DFT results

formula & space group & method & remark & result \\
\hline
RuFeCaO4 & Pnma & r2SCAN+U & - & average volume per atom 11 A^3/atom \\
CuSiO3 & Pbcn & r2SCAN+U & the magnetic order is undecided & magnetization M 0.0 Bohr magnetons per atom \\